First-principles data

The reaction Si-O + H2S → Si-SH + H-O of one molecule with one Si-O bond in amorphous SiO2 (at one 1.64 Å bond picked for a low product, with the attacked Si bonded to 4 O, and the leaving O to 2 Si at an angle of 128° to the bond) was studied in r2SCAN+rVV10 (remark: not checked against measurements; a learned potential made the glass), where its energy of the unreacted molecule adjacent to the bond vs. the isolated molecule and guest-free glass equals -0.40 eV.